| Compound | Symmetry | Case | Functional | Remark | Result |
|---|---|---|---|---|---|
| α-WSi2 | - | isolated Rh solute atom | DFT-r2SCAN | it replaces W; with a chemical potential of -0.94 eV for the replaced atom | enthalpy of solution from the pure element -0.02 eV |
| GaPd2Sc | Fm-3m | isolated Co solute atom | DFT-r2SCAN | it replaces Pd; with a chemical potential of -0.85 eV for the replaced atom | enthalpy of solution from the pure element 0.24 eV |
| C16 Al2Cu | - | isolated W solute atom | DFT-r2SCAN | it replaces Al; with a chemical potential of 0.0 eV for the replaced atom | enthalpy of solution from the pure element 1.24 eV |
| WTe2 | Pmn21 | isolated Fe solute atom | r2SCAN+rVV10 | it replaces W; with a chemical potential of -0.34 eV for the replaced atom | enthalpy of solution from the pure element 0.30 eV |
| Co3Fe | Fm-3m | isolated Ge solute atom | DFT-r2SCAN | it replaces Co; with a chemical potential of 0.0 eV for the replaced atom | enthalpy of solution from the pure element -0.35 eV |
| Hf2Ag | I4/mmm | dilute W solute | DFT-r2SCAN | it replaces Ag; with a chemical potential of -0.32 eV for the replaced atom | enthalpy of solution from the pure element 0.95 eV |
| D8m W5Si3 | - | isolated Se solute atom | DFT-r2SCAN | it replaces Si; with a chemical potential of -0.47 eV for the replaced atom | enthalpy of solution from the pure element 2.68 eV |
| L12 Pt3Fe | - | isolated Si solute atom | DFT-r2SCAN | it replaces Pt; with a chemical potential of -0.27 eV for the replaced atom | enthalpy of solution from the pure element -1.24 eV |
| Zr3Se | Pnma | isolated Te solute atom | DFT-r2SCAN | it replaces Se; with a chemical potential of -3.17 eV for the replaced atom | enthalpy of solution from the pure element -2.04 eV |
| Zn2EuGe2 | P4/nmm | isolated P solute atom | DFT-r2SCAN | it replaces Ge; with a chemical potential of -0.06 eV for the replaced atom | enthalpy of solution from the pure element -0.51 eV |
| Sn4Ni3 | C2/m | isolated Hf solute atom | DFT-r2SCAN | it replaces Sn; with a chemical potential of 0.0 eV for the replaced atom | enthalpy of solution from the pure element -0.51 eV |
| PtMg2 | I4/mcm | isolated Si solute atom | DFT-r2SCAN | it replaces Mg; with a chemical potential of -0.34 eV for the replaced atom | enthalpy of solution from the pure element 0.31 eV |
| CaPdIn | Pnma | dilute Al solute | DFT-r2SCAN | it replaces In; with a chemical potential of -0.78 eV for the replaced atom | enthalpy of solution from the pure element -0.69 eV |
| SrRh2Ga2 | Fddd | dilute Au solute | DFT-r2SCAN | it replaces Rh; with a chemical potential of -1.02 eV for the replaced atom | enthalpy of solution from the pure element -0.23 eV |
| InHf2C MAX phase | - | isolated Al solute atom | DFT-r2SCAN | it replaces In; with a chemical potential of -0.94 eV for the replaced atom | enthalpy of solution from the pure element -0.67 eV |
| Sc5Ge3 | P63/mcm | dilute Si solute | DFT-r2SCAN | it replaces Ge; with a chemical potential of -2.45 eV for the replaced atom | enthalpy of solution from the pure element -2.16 eV |
| sulphotsumoite (Bi3Te2S) | - | isolated Mn solute atom | r2SCAN+rVV10 | it replaces Bi; with a chemical potential of 0.0 eV for the replaced atom | enthalpy of solution from the pure element -0.84 eV |
| D022 TiAl3 | I4/mmm | dilute Nb solute | DFT-r2SCAN | it replaces Ti; with a chemical potential of -1.72 eV for the replaced atom | enthalpy of solution from the pure element -1.91 eV |
| tetragonal Ta5Si3 | - | isolated Sc solute atom | DFT-r2SCAN | it replaces Ta; with a chemical potential of -0.94 eV for the replaced atom | enthalpy of solution from the pure element -1.25 eV |
| gamma′-AlCu3 | - | isolated Ca solute atom | DFT-r2SCAN | it replaces Al; with a chemical potential of -0.69 eV for the replaced atom | enthalpy of solution from the pure element 1.23 eV |
| Bi-II | - | isolated Ba solute atom | r2SCAN+rVV10 | it replaces Bi | enthalpy of solution from the pure element -1.87 eV; ΔV 19.0 Å³ per solute atom |
| Al20V2Sc | Fd-3m | isolated P solute atom | DFT-r2SCAN | it replaces Al; with a chemical potential of 0.0 eV for the replaced atom | enthalpy of solution from the pure element 0.43 eV |
| lautite (CuAsS) | - | isolated Se solute atom | DFT-r2SCAN | it replaces S; with a chemical potential of -0.7 eV for the replaced atom | enthalpy of solution from the pure element -0.47 eV |
| Pd8Te | I4/mmm | dilute Al solute | DFT-r2SCAN | it replaces Te; with a chemical potential of -1.25 eV for the replaced atom | enthalpy of solution from the pure element -2.72 eV |